Simulation summary

EAM (force field) run on FePt2 [I4/mmm], (110) surface, 9.6 Å film finished: γ_surf = 2.6 J/m^2
r2SCAN+D4+SOC run on MgBrAt [C2/m] finished: calculated lowest direct band-gap energy E_dir = 2.611 eV
r2SCAN+D3(BJ)-ATM run on BaRhCu2 [R3m], Sr_Ba defect, 1 out of 8 finished: near-Fermi-level density of states (DOS, window half-width ≈ 0.4 eV) = 0.528 states/eV per atom
PBEsol run on Sr4Ag [Pm-3m], neutral V_Ag defect, 35-atom host supercell finished: near-Fermi-level density of states (DOS, window half-width ≈ 0.4 eV) = 1.072 states/eV per atom
HSE06 run on NaH3N2C2O3 [P21/m], F_O defect (site 1 of 3), 1 out of 12 finished: lattice constant a = 5.184 angstrom, b-axis length = 6.585 angstrom, c = 7.299 angstrom, ⟨d_NN⟩ at the dopant site = 2.128 angstrom, ΔV_atom/V_atom = 3.384 %
r2SCAN run on AsP, nanosheet finished: electron affinity (EA) = 4.0 eV
r2SCAN run on LiNi14Au5 [I4/m] finished: near-Fermi-level density of states (DOS, window half-width ≈ 0.4 eV) = 1.068 states/eV per atom, near-E_F spin polarization = -70.67 %, largest local spin magnetic moment μ_spin = 0.703 μB
PET-OMAD-S (machine-learned potential) run on WMo2Ga [P42/mmc] finished: stiffness matrix element C44 = 96.55 GPa, maximum phonon frequency at Γ (simulation cell) = 274.0 cm⁻¹, Poisson's ratio from the Hill-averaged bulk and shear moduli = 0.284, polycrystalline longitudinal sound velocity = 5.686 km s⁻¹, polycrystalline shear wave velocity = 3.121 km s⁻¹, Debye temperature derived from elastic moduli = 420.8 K
HSE06+D3(BJ) run on GeS2 (germanium disulfide) [P42/nmc], Cr_Ge defect, 1 out of 8 finished: calculated maximum gap around the Fermi energy = 0.859 eV, calculated highest occupied to lowest unoccupied eigenvalue gap = 0.859 eV, net magnetic moment of the simulation cell (spin only) = 2 μB, largest local spin magnetic moment μ_spin = 2.107 μB; vs experiment: undoped GeS2 (amorphous): optical gap 3.07 eV
LDA run on Zn2HfO4 [Pbam] finished: calculated maximum gap around the Fermi energy = 2.724 eV, calculated highest occupied to lowest unoccupied eigenvalue gap = 2.724 eV
PET-MAD-S 1.6 (machine-learned potential) run on Pt3In [C2/m], Ge_In defect, 1 out of 8 finished: substitutional energy = 0.9 eV
r2SCAN+D3(BJ) run on InGaSTe [R3m], nanosheet, 2-layer stack (remark: doubtful) finished: electron affinity (EA) = 4.9 eV
HSE06 run on FePt2Ni8, slab model of the (100) surface, film thickness ~12 Å, plane indexed on the ordered lattice, Pd replacing the outermost Pt atoms finished: magnetic moment = 1.0 μB/atom
r2SCAN run on V6Ga2C [I4/mmm], (101)-oriented surface, 4.4 Å thick film finished: γ_surf = 2.3 J/m^2
HSE06 run on Zr3Au2In [P4/mmm] finished: calculated bandgap = 0.0 eV
SCAN run on RuCo2Ni3Al6 [Pmm2] finished: near-Fermi-level density of states (DOS, window half-width ≈ 0.4 eV) = 0.326 states/eV per atom, near-E_F spin polarization = 14.30 %, largest local spin magnetic moment μ_spin = 0.947 μB